According to QSGW, Mg2GaBiO6 in R3 (-4.5% biaxial strain parallel to (10-10)) has a calculated minimum direct band gap of 4.226 eV.
At the r²SCAN level, Ag4Zn2InGa in Cmmm (uniaxial strain ∥ [001]: +0.75%) shows a density of electronic states g(E) within roughly 0.2 eV on either side of the Fermi level of 0.275 states/eV per atom, a strain energy of 0.160 meV/atom and a stress along the uniaxial loading direction (positive for tension) of 0.397 GPa.